IrTi2 in I4/mmm, No. 139 | r²SCAN | elastic shear modulus: 107 GPa | tensile modulus: 271 GPa | Poisson's ratio: 0.27 | D_calc: 10.5 g cm⁻³ | B: 194 GPa | elastic anisotropy (universal index): 0.22
AuPdV3 in I4mm, No. 107 | r²SCAN | elastic shear modulus: 51.0 GPa | tensile modulus: 138 GPa | Poisson's ratio: 0.35 | D_calc: 10.4 g cm⁻³ | B: 155 GPa | elastic anisotropy (universal index): 1.4
SbO5P in C2/c, No. 15 | r²SCAN | elastic shear modulus: 52.0 GPa | tensile modulus: 133 GPa | Poisson's ratio: 0.28 | D_calc: 4.43 g cm⁻³ | B: 98.1 GPa | elastic anisotropy (universal index): 2.0
KVO2(SeO4)·H2O in P2_1/c, No. 14 | r²SCAN | elastic shear modulus: 19.1 GPa | tensile modulus: 49.2 GPa | Poisson's ratio: 0.29 | D_calc: 3.16 g cm⁻³ | B: 37.4 GPa | elastic anisotropy (universal index): 0.81
Ga2SrTe4 in I422, No. 97 | r2SCAN+rVV10 | elastic shear modulus: 18.4 GPa | tensile modulus: 45.8 GPa | Poisson's ratio: 0.24 | D_calc: 5.38 g cm⁻³ | B: 28.9 GPa | elastic anisotropy (universal index): 0.51
Nb2Mo2AlC3 in P63/mmc | r²SCAN | elastic shear modulus: 128 GPa | tensile modulus: 324 GPa | Poisson's ratio: 0.27 | D_calc: 7.33 g cm⁻³ | B: 235 GPa | elastic anisotropy (universal index): 0.15
SnPtRu2Sc4 in R-3m, No. 166 | r²SCAN | elastic shear modulus: 49.6 GPa | tensile modulus: 132 GPa | Poisson's ratio: 0.34 | D_calc: 8.06 g cm⁻³ | B: 134 GPa | elastic anisotropy (universal index): 0.41
HfPd7P2 in I4/mmm | r²SCAN | elastic shear modulus: 59.7 GPa | tensile modulus: 161 GPa | Poisson's ratio: 0.35 | D_calc: 10.6 g cm⁻³ | B: 181 GPa | elastic anisotropy (universal index): 0.14
CuY2Sb4 in P-4m2, No. 115 | r2SCAN+rVV10 | elastic shear modulus: 38.5 GPa | tensile modulus: 98.6 GPa | Poisson's ratio: 0.28 | D_calc: 6.92 g cm⁻³ | B: 73.6 GPa | elastic anisotropy (universal index): 0.31
Ga2ZnMgSc4 in R-3m, No. 166 | r²SCAN | elastic shear modulus: 46.9 GPa | tensile modulus: 117 GPa | Poisson's ratio: 0.24 | D_calc: 4.40 g cm⁻³ | B: 76.2 GPa | elastic anisotropy (universal index): 1.9
Zr2GaC in R3m | r²SCAN | elastic shear modulus: 88.2 GPa | tensile modulus: 217 GPa | Poisson's ratio: 0.23 | D_calc: 6.44 g cm⁻³ | B: 132 GPa | elastic anisotropy (universal index): 0.10
Pd2CaBa3 in C2/m, No. 12 | r2SCAN+rVV10 | elastic shear modulus: 6.4 GPa | tensile modulus: 16.9 GPa | Poisson's ratio: 0.31 | D_calc: 4.47 g cm⁻³ | B: 13.6 GPa | elastic anisotropy (universal index): 1.0
Mn2SrC2 in I4/mmm, No. 139 | r²SCAN | elastic shear modulus: 65.3 GPa | tensile modulus: 166 GPa | Poisson's ratio: 0.27 | D_calc: 5.47 g cm⁻³ | B: 117 GPa | elastic anisotropy (universal index): 2.4
C10H6Cl2N2S2 in P-1, No. 2 | r2SCAN+rVV10 | elastic shear modulus: 6.4 GPa | tensile modulus: 16.6 GPa | Poisson's ratio: 0.30 | D_calc: 1.79 g cm⁻³ | B: 12.5 GPa | elastic anisotropy (universal index): 2.4
RuTi4Hf in C2/m, No. 12 | r²SCAN | elastic shear modulus: 71.7 GPa | tensile modulus: 183 GPa | Poisson's ratio: 0.28 | D_calc: 7.65 g cm⁻³ | B: 139 GPa | elastic anisotropy (universal index): 0.04
SnNiHo in P-62m, No. 189 | r²SCAN | elastic shear modulus: 60.0 GPa | tensile modulus: 151 GPa | Poisson's ratio: 0.26 | D_calc: 9.74 g cm⁻³ | B: 105 GPa | elastic anisotropy (universal index): 0.34
NiAs-type SnIr | r²SCAN | elastic shear modulus: 62.8 GPa | tensile modulus: 168 GPa | Poisson's ratio: 0.34 | D_calc: 13.3 g cm⁻³ | B: 171 GPa | elastic anisotropy (universal index): 1.6
Co12Y2Si7 in P-6, No. 174 | r²SCAN | elastic shear modulus: 86.8 GPa | tensile modulus: 224 GPa | Poisson's ratio: 0.29 | D_calc: 6.94 g cm⁻³ | B: 178 GPa | elastic anisotropy (universal index): 0.29
Ir3MnCa2 in R-3m, No. 166 | r²SCAN | elastic shear modulus: 53.3 GPa | tensile modulus: 141 GPa | Poisson's ratio: 0.33 | D_calc: 11 g cm⁻³ | B: 136 GPa | elastic anisotropy (universal index): 0.30
IrLa2O5 in I4/m, No. 87 | r²SCAN | elastic shear modulus: 61.2 GPa | tensile modulus: 160 GPa | Poisson's ratio: 0.30 | D_calc: 7.60 g cm⁻³ | B: 132 GPa | elastic anisotropy (universal index): 0.25
NiRb2F6 in Fm-3m, No. 225 | r2SCAN+U | elastic shear modulus: 10.3 GPa | tensile modulus: 26.7 GPa | Poisson's ratio: 0.30 | D_calc: 3.84 g cm⁻³ | B: 22.2 GPa | elastic anisotropy (universal index): 0.02
PtHfLa in P4/nmm, No. 129 | r²SCAN | elastic shear modulus: 26.5 GPa | tensile modulus: 72.9 GPa | Poisson's ratio: 0.37 | D_calc: 11.2 g cm⁻³ | B: 96.2 GPa | elastic anisotropy (universal index): 1.4
AlV4Ti in Cmmm, No. 65 | r²SCAN | elastic shear modulus: 71.7 GPa | tensile modulus: 181 GPa | Poisson's ratio: 0.26 | D_calc: 5.21 g cm⁻³ | B: 127 GPa | elastic anisotropy (universal index): 0.47
ReTe2 in P-1, No. 2 | r2SCAN+rVV10 | elastic shear modulus: 26.2 GPa | tensile modulus: 65.5 GPa | Poisson's ratio: 0.25 | D_calc: 9.40 g cm⁻³ | B: 30.4 GPa | elastic anisotropy (universal index): 9.8; vs measured: ReTe2 (orthorhombic, Pbca): density = 9.712 g/cm³ (X-ray density)
Cu3Pd2 in C2/m, No. 12 | r²SCAN | elastic shear modulus: 49.2 GPa | tensile modulus: 135 GPa | Poisson's ratio: 0.37 | D_calc: 10.3 g cm⁻³ | B: 171 GPa | elastic anisotropy (universal index): 1.8
Y(HSO4)3·H2O in P-1, No. 2 | r²SCAN | elastic shear modulus: 20.0 GPa | tensile modulus: 47.7 GPa | Poisson's ratio: 0.19 | D_calc: 2.68 g cm⁻³ | B: 20.9 GPa | elastic anisotropy (universal index): 1.6
CuPd4La2Si3 in P-4m2, No. 115 | r²SCAN | elastic shear modulus: 34.5 GPa | tensile modulus: 94.8 GPa | Poisson's ratio: 0.37 | D_calc: 7.70 g cm⁻³ | B: 126 GPa | elastic anisotropy (universal index): 1.1
Zn2Ni5Mn in I4/mmm, No. 139 | r²SCAN | elastic shear modulus: 76.9 GPa | tensile modulus: 201 GPa | Poisson's ratio: 0.31 | D_calc: 8.72 g cm⁻³ | B: 174 GPa | elastic anisotropy (universal index): 2.0
V2Te9 in C2/c, No. 15 | r2SCAN+rVV10 | elastic shear modulus: 9.3 GPa | tensile modulus: 23.6 GPa | Poisson's ratio: 0.28 | D_calc: 5.97 g cm⁻³ | B: 16.4 GPa | elastic anisotropy (universal index): 2.5
AlInHf4N2 in P-6m2, No. 187 | r²SCAN | elastic shear modulus: 108 GPa | tensile modulus: 265 GPa | Poisson's ratio: 0.23 | D_calc: 11.3 g cm⁻³ | B: 161 GPa | elastic anisotropy (universal index): 0.07
InPt2Se3 in P-3m1, No. 164 | r²SCAN | elastic shear modulus: 27.3 GPa | tensile modulus: 69.7 GPa | Poisson's ratio: 0.27 | D_calc: 9.47 g cm⁻³ | B: 45.4 GPa | elastic anisotropy (universal index): 1.9
NiTbB4 in I4/mmm, No. 139 | r²SCAN | elastic shear modulus: 151 GPa | tensile modulus: 361 GPa | Poisson's ratio: 0.20 | D_calc: 7.20 g cm⁻³ | B: 198 GPa | elastic anisotropy (universal index): 0.16